Computed values

At the rev-vdW-DF2 level, an ordered monolayer of the thiol C10H5F17S (R-SH → RS* + ½ H2, R = 1H,1H,2H,2H-perfluorodecyl) on bare Pd(111) (2.54 molecules per nm², 1 per cell) (remark: this kind of calculation missed its lab check; r2SCAN+rVV10's magnetism here may be an artefact; such tilts were far too large) shows a tilt of the tails from the surface normal of 52 degrees.
At the rev-vdW-DF2 level, an ordered monolayer of the aminosilane C15H35NOSi (O-H* + R-SiMe2(NMe2) → O-SiMe2R* + HNMe2, R = 11-hydroxyundecyl) on OH-saturated 4H-SiC(0001), each outermost Si carrying one OH (1-molecule cell, 2.04 molecules/nm²) (remark: this kind of calculation missed its lab check; on the hexagonally stacked one of this polytype's two terraces; such tilts were far too large; the reference surface relaxed to a lower form) shows a tilt of the tails from the surface normal of 68 degrees.